With DFT-r2SCAN, we obtain for the (100) facet of MnPt2Cu (P4/mmm, tetragonal) (terminated by MnPt over PtCu) a workfunction of 4.73 eV.
Calculations on the (111) facet of L12 ScPd3 (Pm-3m, cubic) (terminated by ScPd3 over ScPd3) with DFT-r2SCAN yield a workfunction of 4.40 eV.
Calculations on the (111) surface of Co2MnGe (Fm-3m) (ending in half a plane of Co over Ge) with DFT-r2SCAN yield a workfunction of 4.22 eV.
Calculations on the (10-10) facet of Zr6ON (R-3, rhombohedral) (terminated by Zr6ON over Zr6ON) with DFT-r2SCAN yield a workfunction of 3.11 eV.
With DFT-r2SCAN, we obtain for the (10-11) facet of WFe2 Laves phase (terminated by 2 Fe over Fe) a workfunction of 4.22 eV.
Calculations on the (001) surface of LaPd4Sb (Cmmm) (ending in Pd2Sb over LaPd2) with DFT-r2SCAN yield a workfunction of 4.78 eV.
Calculations on the (110) surface of Ti3NiAl2N (Fd-3m) (ending in half a plane of Al over Ti2NiAl2N) with DFT-r2SCAN yield a workfunction of 3.95 eV.
With DFT-r2SCAN, we obtain for the (100) facet of Sc6Al2N (Fm-3m, cubic) (terminated by Sc2Al2 over Sc4N) a workfunction of 3.25 eV.